Simulation summary

## Al6Si5 [R-3c, #167], at 10 GPa
vdW-DF3-opt2 results
theoretical direct band gap: 1.034 eV

## Ca3BaO4 [Pm-3m, #221]
LDA results
theoretical direct band gap: 2.121 eV

## C18H18Br2N2O2 [P-1, #2], at 2 GPa
GW (G0W0@PBEsol) results
theoretical direct band gap: 5.194 eV

## C22H32S4 [P-1, #2]
HSE06+D3(BJ) results
theoretical direct band gap: 2.790 eV
harmonic mean of the directional hole effective masses: 2.052 m_e